| Formula | Case | Functional | Remark | Result |
|---|---|---|---|---|
| dissociative attachment process e + AlCl(PH3) → Cl + Al(PH3)⁻ in the gas phase | - | PBE0-D3(BJ)//ωB97X-D3(BJ) | not checked against measurements | thermochemical threshold energy at 0 K 4.27 eV |
| gaseous RuF2Cl2⁺ | doublet, cation of: dichlorodifluororuthenium | ωB97X-D3(BJ) | - | zero-point energy 0.206 eV; lowest harmonic wavenumber 125 cm-1; highest harmonic wavenumber 810 cm-1 |
| the gas-phase dissociation SiCl3(NEt2)⁺ → SiCl3 + NEt2⁺ (rearranged) | - | ωB97M-V//ωB97X-D3(BJ) | not checked against measurements | dissociation energy at 0 K 0.94 eV |
| gaseous CH2NHMe | name: methylaminomethyl radical | r2SCAN-D4//ωB97X-D3(BJ) | - | adiabatic ionization energy 5.99 eV |